DFT results

[PBEsol ΔSCF on r²SCAN geometries] beta-Si₃N₄, N-site vacancy next to a Hf-for-Si substitution (V_N–Hf_Si), charge +1, on the N site with 3 Si at 1.73 Å, atom: N with 2 Si at 1.70 to 1.71 Å and 1 Hf at 1.98 Å, 2.0 Å from the defect (remark: such values missed their lab check): core-level N 1s binding-energy shift (relative to the same site in the perfect crystal) = -0.18 eV, core-level N 1s binding-energy shift (relative to the mean over N's sites in the perfect crystal) = -0.09 eV